1. TiMnPt₂ (space group Pmmm, orthorhombic): DFT (r2SCAN) unscreened plasma frequency 4.58 eV, v_F,rms 4.32 ×10⁵ m/s, product of resistivity and mean free path 11.4 ×10⁻¹⁶ Ω m², lowest plasma frequency ω_p 3.51 eV, plasma frequency along the direction where it is highest 5.69 eV, ρ_0λ along the best axis 8.18 ×10⁻¹⁶ Ω m²
2. Sr₃Ni₂Sn₄ (space group C2/m, monoclinic): DFT (r2SCAN) unscreened plasma frequency 2.96 eV, v_F,rms 3.94 ×10⁵ m/s, product of resistivity and mean free path 24.5 ×10⁻¹⁶ Ω m², lowest plasma frequency ω_p 2.05 eV, plasma frequency along the direction where it is highest 3.62 eV, ρ_0λ along the best axis 16.3 ×10⁻¹⁶ Ω m²
3. Nb5Ge2As (space group I4/mcm): DFT (r2SCAN) unscreened plasma frequency 4.55 eV, v_F,rms 5.14 ×10⁵ m/s, product of resistivity and mean free path 12.6 ×10⁻¹⁶ Ω m², lowest plasma frequency ω_p 4.48 eV, plasma frequency along the direction where it is highest 4.69 eV, ρ_0λ along the best axis 12.5 ×10⁻¹⁶ Ω m²
4. LiCeCd₆ (space group P4/mmm, tetragonal): DFT (r2SCAN) unscreened plasma frequency 3.82 eV, v_F,rms 5.74 ×10⁵ m/s, product of resistivity and mean free path 21.7 ×10⁻¹⁶ Ω m², lowest plasma frequency ω_p 3.37 eV, plasma frequency along the direction where it is highest 4.03 eV, ρ_0λ along the best axis 20.9 ×10⁻¹⁶ Ω m²